Simulation summary

Ga4PAs2Sb (Cm, monoclinic) / DFT (r2SCAN) / formation energy per atom -0.38 eV atom⁻¹
LiGaSiO4 (C2/m, monoclinic) / DFT (r2SCAN) / average of the 6 shortest interatomic distances from the Li site 2.059 Å